Computed values

tBuCOOH adsorbed on bare Cu2O(111), coverage 0.81 per nm², intact by rev-vdW-DF2//r²SCAN+rVV10 → adsorption energy (negative if bound) -1.55 eV
Si(110):H, reaction SiCl4(g) + H* → SiCl3* + HCl(g) (exchange with a surface group; the two bonds swap partners) at a surface Si atom, 1.25 nm² supercell by r²SCAN+rVV10 → Si-Si distance at the transition state (a bond that the reaction forms) 2.72 Å, Cl-H distance at the transition state (a bond that the reaction forms) 1.76 Å, Si-Cl distance at the transition state (a bond that the reaction breaks) 2.67 Å, Si-H distance at the transition state (a bond that the reaction breaks) 1.81 Å, lower bound on the transition state's imaginary frequency 696 cm-1